MoOI$_2$ on Mo(111)
functional: optB88-vdW//rev-vdW-DF2
remark: the same calculation in rev-vdW-DF2 missed its lab check on binding energies; a bond is so stretched that an adsorbate may be little more than its pieces
harmonic Gibbs free energy of adsorption at 10 Pa and 200 °C: -5.64 eV
harmonic Gibbs free energy of adsorption at 10 Pa and 300 °C: -5.33 eV
harmonic Gibbs free energy of adsorption at 10 Pa and 400 °C: -5.03 eV

adsorbed AlHF$_2$ on Al-terminated RuAl(100)
functional: optB88-vdW//rev-vdW-DF2
remark: the same calculation in rev-vdW-DF2 missed its lab check on binding energies
harmonic Gibbs free energy of adsorption at 10 Pa and 200 °C: -1.13 eV
harmonic Gibbs free energy of adsorption at 10 Pa and 300 °C: -0.86 eV
harmonic Gibbs free energy of adsorption at 10 Pa and 400 °C: -0.59 eV

fluorine adatom on the silicon-terminated Mo$_5$Si$_3$(110) surface
functional: RPBE//rev-vdW-DF2
remark: the same calculation in rev-vdW-DF2 missed its lab check on binding energies
harmonic Gibbs free energy of adsorption at 10 Pa and 200 °C: -3.60 eV
harmonic Gibbs free energy of adsorption at 10 Pa and 300 °C: -3.39 eV
harmonic Gibbs free energy of adsorption at 10 Pa and 400 °C: -3.19 eV

adsorbed TaBr$_5$ on Si-terminated TaSi$_2$(10$\bar{1}$2)
functional: rev-vdW-DF2
remark: this method missed its lab check on binding energies; some starts fell apart, so it may be short-lived
harmonic Gibbs free energy of adsorption at 10 Pa and 200 °C: -0.71 eV
harmonic Gibbs free energy of adsorption at 10 Pa and 300 °C: -0.43 eV
harmonic Gibbs free energy of adsorption at 10 Pa and 400 °C: -0.14 eV

SiH3Cl adsorbed on Si-terminated HfSi(210) (axes b < c < a)
functional: optB88-vdW//rev-vdW-DF2
remark: the same calculation in rev-vdW-DF2 missed its lab check on binding energies
harmonic Gibbs free energy of adsorption at 10 Pa and 200 °C: -0.24 eV
harmonic Gibbs free energy of adsorption at 10 Pa and 300 °C: 0.01 eV
harmonic Gibbs free energy of adsorption at 10 Pa and 400 °C: 0.27 eV

adsorbed Cl atom on Ru(0001)
functional: RPBE//rev-vdW-DF2
remark: the same calculation in rev-vdW-DF2 missed its lab check on binding energies
harmonic Gibbs free energy of adsorption at 10 Pa and 200 °C: -2.38 eV
harmonic Gibbs free energy of adsorption at 10 Pa and 300 °C: -2.17 eV
harmonic Gibbs free energy of adsorption at 10 Pa and 400 °C: -1.96 eV

Ti(N(CH3)2)4 adsorbed on Si-terminated C49-TiSi2(021) (axes a < c < b)
functional: optB88-vdW//rev-vdW-DF2
remark: the same calculation in rev-vdW-DF2 missed its lab check on binding energies
harmonic Gibbs free energy of adsorption at 10 Pa and 200 °C: 0.19 eV
harmonic Gibbs free energy of adsorption at 10 Pa and 300 °C: 0.58 eV
harmonic Gibbs free energy of adsorption at 10 Pa and 400 °C: 0.97 eV

adsorbed SiH$_2$Cl$_2$ on Si-terminated NiSi$_2$(111)
functional: r2SCAN+rVV10//rev-vdW-DF2
remark: the same calculation in rev-vdW-DF2 missed its lab check on binding energies
harmonic Gibbs free energy of adsorption at 10 Pa and 200 °C: 0.79 eV
harmonic Gibbs free energy of adsorption at 10 Pa and 300 °C: 1.02 eV
harmonic Gibbs free energy of adsorption at 10 Pa and 400 °C: 1.24 eV